[RPBE//rev-vdW-DF2] SiIOH adsorbed on Si-terminated tetragonal MoSi2(112) (remark: the same calculation in rev-vdW-DF2 missed its lab check): formation energy (against H2O(g), SiH4(g), HI(g) and H2(g)) = -1.43 eV
[optB88-vdW//r²SCAN+rVV10] clean molybdenum (110) surface, reaction Ru(EtCp)(dmpd) → Ru(EtCp)* + dmpd* (Ru(EtCp)(dmpd) = (2,4-dimethylpentadienyl)(ethylcyclopentadienyl)ruthenium), 1.12 nm² supercell (remark: r2SCAN+rVV10 missed its lab check on barriers; a higher saddle may lie on the way): transition-state energy (relative to the separated reactants) = -2.46 eV, largest barrier from a minimum on the path itself = 0.66 eV
[r2SCAN] amorphous InGaZnO4 of low density (5.24 g/cm³), O atom (bonded to 2 In and 1 Ga; to 3 In and 1 Ga without the defect; 2.87 Å from the defect) at an O vacancy holding one H (charge -1; as H on metal; the missing O was bonded to 2 In and 1 Ga; nearest metals In at 1.6 Å, In at 2.0 Å, In at 2.9 Å, In at 3.5 Å and Ga at 3.5 Å) (remark: not checked against measurements; a learned potential made the glass; metals trap two of the electrons, and in HSE06 such forms are almost never as stable as charge +1; without the cell's charged background, about 0.2 eV higher per unit of positive charge; with the core hole its sign may differ): initial-state O 1s binding-energy shift (relative to its element's mean in the defect-free film) = -0.46 eV, initial-state O 1s binding-energy shift (relative to the same atom without the defect) = -0.77 eV
[rev-vdW-DF2] the reaction Cu(P(CH3)3)(acac)* + H* → Cu(P(CH3)3)* + Hacac* on Al-terminated θ-CuAl2(001), Hacac: acetylacetone (enol), acac: acetylacetonate (remark: this method puts whole depositions too far uphill; a bond is so stretched that an adsorbate may be little more than its pieces): reaction energy (each species adsorbed separately) = 0.15 eV
[PBE0-D3(BJ)//ωB97X-D3(BJ)] gas-phase dissociative ionization e⁻ + Zr(CH2tBu)Cl3 → Zr(CH2tBu)Cl2 + Cl⁺ + 2 e⁻ (remark: not checked against measurements): thermochemical threshold energy at 0 K = 18.05 eV
[B2GP-PLYP-D3(BJ)//ωB97X-D3(BJ)] gas-phase dissociative ionization e⁻ + HfCl3(Me-amd) → HfCl3⁺ + Me-amd + 2 e⁻, Me-amd: N,N'-dimethylacetamidinato (remark: not checked against measurements): thermochemical threshold energy at 0 K = 13.20 eV
[ωB97M-V//ωB97X-D3(BJ)] gaseous Te(CF3), name: (trifluoromethyl)tellurium: change in the cation's energy on relaxing from the neutral's geometry = -0.16 eV, change in the anion's energy on relaxing from the neutral's geometry = -0.11 eV
[HSE06] Cl interstitial in amorphous In-Zn-O (In:Zn = 2:1), Fermi energy at EC, chemical potential set by ½Cl₂ (remark: a learned potential made the glass; not checked against measurements): standard deviation over sites of the formation energy (charge -1) = 0.35 eV
[TASK] N vacancy in the near-interface region of a SiO₂/Si₃N₄ heterostructure, 4.6 Å deep in the a-Si₃N₄ layer measured from interface 1, bonded to 3 Si (remark: one site in one model; one charge is only metastable; the glass itself may hold the carrier; not converged with the cell's size; the same calculation in HSE06 missed its lab check): transition level above valence band of amorphous Si3N4 (+2/+1) = -0.20 eV
[RPBE//rev-vdW-DF2] reaction SiClI* → SiI* + Cl* on Si-terminated ZrSi2(021) (axes c < a < b) (remark: the saddle is mainly another motion than the bond's breaking): activation barrier from the adsorbed reactant = 0.28 eV
[CCSD(T)//ωB97X-D3(BJ)] gas-phase dissociative electron attachment e⁻ + Ta(NEt)H3 → Ta(NEt)H2⁻ + H (remark: not checked against measurements; a ground state's spin is unsure): thermochemical threshold energy at 0 K = 2.65 eV
[HSE06 on r²SCAN+rVV10 geometries] La in place of Al at the 180° domain wall on (10-10) in wurtzite AlN, the zigzag inversion boundary IDB*, charge 0, one defect per 93 Å² of wall, wall moving held flat (remark: not checked against measurements): barrier for the wall to step through the defect (easier direction) = 3.425 eV, barrier for the wall to step through the defect (harder direction) = 3.472 eV, highest overall climb for the wall to pass the defect (easier direction) = 3.542 eV, highest overall climb for the wall to pass the defect (harder direction) = 3.590 eV, barrier for the same area of wall without the defect = 3.071 eV
[r²SCAN+rVV10] Ce-doped monoclinic ZrO₂ (space group P21/c), 12.5% of cation sites, with the dopants filling adjacent cation planes one after another normal to the b axis of the polar phase, Zr₂₈Ce₄O₆₄ supercell, cell shape and volume relaxed to zero stress (remark: not checked against measurements): Hill bulk modulus = 146 GPa, Hill shear modulus = 86 GPa
[r²SCAN+rVV10 with HSE06 band edges] γ-indium monoselenide (R3m), Se-site As, at the 3a Wyckoff position, CN = 3 (In), d_avg = 2.65 Å, growth conditions most favourable for incorporation, Δμ(As) = -0.14 eV, Δμ(Se) = -0.73 eV, zero = pure element (remark: not checked against measurements): formation energy with Fermi level at valence band top (charge 0) = 1.35 eV, formation energy with Fermi level at valence band top (charge -1) = 1.40 eV, formation energy with Fermi level in mid gap = 0.82 eV
[CCSD(T)//PBE0-D3(BJ)] gas-phase reaction AlH3(N(CH3)3) → AlH2(N(CH3)3) + H (remark: not checked against measurements): reaction enthalpy at 298 K = 370.3 kJ/mol
[r2SCAN] an N vacancy near the interface of Si3N4 on Si(001), 4.3 Å into the amorphous Si3N4 from interface 2, at a site bonded to 3 Si (remark: one site in one model; the same calculation in HSE06 missed its lab check): transition level above valence band of Si (+1/0) = 0.28 eV
[r2SCAN] beta-Ga2O3 (C2/m), C on O's site next to interstitial H, charge +3, at a 3-fold site of O, C1 but nearly Cs symmetry, atom: the defect's H, with 1 C as neighbours: on-site force constant (stiffest axis, with all other atoms held) = 32.3 eV/Å², on-site force constant (middle axis, with all other atoms held) = 6.37 eV/Å², on-site force constant (softest axis, with all other atoms held) = 5.83 eV/Å², harmonic zero-point energy with H less that with D = 97 meV
[r²SCAN+rVV10] InF₃(011̄2) facet, reaction In(HCOO)2* + F* → In vacancy + InF(HCOO)2(g) at a top In atom (originally bonded to 6 F), 1.17 nm² surface cell (remark: not checked against measurements; a state may be metastable): desorption energy of the etch product = 4.77 eV
[r2SCAN] cobalt disilicide (Fm3̄m), substrate-free layer, 1.23 nm thick, parallel to the (111) plane, atomic layers: 12, termination: Si on Co (both surfaces), as-cut outer layer spacing: 0.77 Å, adsorbate: F (ordered, top surface, 8.2 atoms/nm²), temperature: 300 K, current direction: [101̄], projection: atomic spheres: share of the ballistic conductance (layer 12 from the top, Si) = 4.6 %
[ωB97M-V//r²SCAN+rVV10 with a CCSD(T) cluster correction] hydroxylated low-quartz SiO₂(0001) with 9.7 geminal Si-OH per nm², etch step (*O)2Si(OH)2 + HF(g) + HF(g) → (*O)SiF(OH)2 + *OH + HF(g) (HF breaking the Si-O back bond, with a second HF as the proton's relay), 1.44 nm² surface cell (remark: not checked against measurements; a better way to the gas may need less): desorption energy of the gaseous product = 0.41 eV
[PBE0-D3(BJ)//ωB97X-D3(BJ)] intermediate species in the vapor-phase ligand exchange of TaF₅ with AlH(CH₃)₂ producing TaHF₄ and Al(CH₃)₂F, singlet spin state, old bonds retained alongside the new (remark: not checked against measurements): enthalpy at 298 K relative to the separated reactants = -136.1 kJ/mol
[r²SCAN-D4/SMD//B3LYP-D4] H₂O₂ + Ge(OH)₂(OGeH₃)₂ → Ge(OH)₂(OOH)(OGeH₃) + GeH₃(OH) (in water), solutes in molecular (undissociated) form, 1 M in pure water, implicit solvation only (remark: checked against only a few measurements): Gibbs energy of reaction at 25 °C = 11.2 kJ/mol
[TASK on r²SCAN geometries] Si-substituted GaN (P63mc, Ga-site dopant fraction 2.08%, dopant density 9.2×10²⁰ cm⁻³), periodic neutral impurities, r2SCAN lattice of the undoped host, spin-orbit coupling neglected (remark: not checked against measurements): shift of the valence band edge on doping (aligned at the host's cores) = -0.047 eV, spectral weight kept by the valence band edge = 95 %, share of the valence band edge on Si = 0.2 %, shift of the conduction band edge on doping (aligned at the host's cores) = -0.061 eV, spectral weight kept by the conduction band edge = 100 %, share of the conduction band edge on Si = 0.5 %
[r²SCAN-D4/SMD//B3LYP-D4 with 12 explicit outer waters] aqueous equilibrium [MnCl3(H2O)2]⁻ ⇌ [MnCl3(OH)]²⁻ + H2O + H⁺ (remark: the same calculation in ωB97M-V/SMD missed its lab check; the method's mean absolute error on like measurements is 2.6 log units): pKa at 25 °C = 8.6
[r²SCAN+rVV10] Pca2₁ HfO₂ with La on 6.25% and Nb on 6.25% of the cation sites, (001) layer biaxially strained by 0%, one Hf₂₈La₂Nb₂O₆₄ quasirandom cell, no configurational averaging: density = 9.963 g/cm³, effective polar phonon frequency = 293 cm-1
[CCSD(T)//ωB97X-D3(BJ)] gas-phase reaction NH3 + cyclo[CH2SiH2CH2SiH2] → CH3SiH2CH2SiH2NH2, second reactant: a molecular model of a carbosilane ring of two Si; surface modeled: a low-k organosilicate (remark: not checked against measurements): reaction enthalpy at 298 K = -129.9 kJ/mol
[TASK] ZrAu3 (Pmmn), with the a axis shorter than b (remark: not checked against measurements): ballistic conductance per area (across the (111) plane) = 0.527 ×10¹⁵ S/m², ballistic conductance per area (mean over all planes) = 0.547 ×10¹⁵ S/m²
[ωB97X-D3(BJ)] gaseous InMeF2, name: difluoro(methyl)indium: In-C distance = 2.109 Å, In-F distance (center to ligand) = 1.945 Å, C-In-F angle = 127 degrees, F-In-F angle = 107 degrees
[PBEsol (partly with r²SCAN force constants) + T-matrix and Boltzmann transport] cubic gallium(III) arsenide, Ga-site Mo, charge state -1, free-carrier scattering neglected (remark: the same calculation in r2SCAN missed its lab check on dopants that give free carriers; the defect's scattering is probably a little low; the change in the bonds probably reaches beyond the atoms calculated; from a small supercell, whose images affect the defect strongly; sensitive to a small gap between the defect's levels): lattice thermal conductivity at 300 K (1e17 defects/cm³) = 35.9 W/(m K), lattice thermal conductivity at 300 K (1e18 defects/cm³) = 35.8 W/(m K), lattice thermal conductivity at 300 K (1e19 defects/cm³) = 34.7 W/(m K), lattice thermal conductivity at 300 K (1e20 defects/cm³) = 28.1 W/(m K), lattice thermal conductivity at 300 K (1e21 defects/cm³) = 15.3 W/(m K)
[r²SCAN+rVV10] free-standing (10-10) film of 4 cation layers cut from hexagonal (P-3m1) La2O3, indices in the a, b, c = 3.9, 3.9, 6.1 Å setting, adsorbate-free (remark: not checked against measurements; it may have no barrier to the lower form; only metastable): spacing between cation layers 1 and 2 (counted from the face with the higher vacuum level) = 3.346 Å, spacing between cation layers 2 and 3 (counted from the face with the higher vacuum level) = 3.471 Å, spacing between cation layers 3 and 4 (counted from the face with the higher vacuum level) = 3.345 Å
[RPBE//r²SCAN+rVV10] clean (110) surface of copper, etch step NF3(g) → F (on 2 Cu) + NF2 (on 2 Cu) (NF3 breaking its N-F bond), 1.08 nm² surface cell (remark: not checked against measurements): adsorption energy before reaction (negative if bound) = 0.33 eV, reaction energy (from the separated reactants to the product) = -1.61 eV
[r2SCAN] polar orthorhombic (Pca21) Hf0.5Zr0.5O2 with Al on 6.25% of the cation sites and compensating vacancies on 1.56% of the O sites, (111) film at 0% biaxial strain, one quasi-random Hf15Zr15Al2O63 cell, single domain, axis 1 the long one and 3 along the polarization as counted from fluorite (remark: not checked against measurements): elastic constant C11 = 306 GPa, elastic constant C22 = 388 GPa, elastic constant C33 = 396 GPa, elastic constant C23 = 132 GPa, elastic constant C13 = 92 GPa, elastic constant C12 = 120 GPa